Compound, Symmetry, Case, Method, Remark, Density of states within about 0.2 eV of the Fermi level [states/eV per atom]
MoPd8 intermetallic, "I4/mmm, tetragonal", "(001) biaxial strain, ε = +1.5%", vdW-DF-cx, "doubtful: the average over energy may be far from the value at the Fermi level itself, and can even change the other way", 0.900
Ru5Au intermetallic, "P4/mmm, tetragonal", in the Pt5Au lattice, revTPSS, -, 1.259